NaTl2CrCl6 in P-3m1, (10-10) face, t_film = 6.0 Å / r2SCAN+SOC / largest on-site spin moment 2.947 μB / highest atom-resolved orbital moment m_L in absolute value 0.019 μB
WPd4 in I4/m, (001) face, t_film = 5.7 Å / r2SCAN+SOC / vacuum work function 4.62 eV
BaNiGe2 in R-3m, (11-20) face, t_film = 6.1 Å / DFT (PBEsol) / density of electronic states g(E) within roughly 0.2 eV on either side of the Fermi level 0.665 states/eV per atom
TaV8Mo in C2/m / MACE-MPA-0 (machine-learned potential) / VRH shear modulus G 38.88 GPa / VRH Young's modulus 109.0 GPa / max. Γ phonon freq. (computed cell) 239.5 cm-1 / enthalpy of mixing ΔH_mix from the C2/m end members V9Mo and Ta9Mo 22.84 meV/atom / Poisson's ratio ν_H in the Hill approximation 0.402 / isotropic aggregate V_P 5.442 km/s
ZnVO3 in Pnma, (001) face, t_film = 10.1 Å / HSEsol / largest on-site spin moment 0.932 μB
Mg4MnSTe4 in I-4, (100) face, t_film = 14.7 Å / HISS / net spin moment 0.50 μ_B/atom
MgLa6Sn in P4/mmm / DFT (PBEsol) / mean atomic volume 30.9 Å^3/atom
tetragonal silver indium selenide, vanadium on the In site, site fraction 1/8 / r2SCAN meta-GGA / lattice constant a 6.129 angstrom / c-axis length 11.79 angstrom / average distance from the dopant site to its 4 nearest neighbors 2.444 angstrom / relative variation of the volume per atom -1.466 %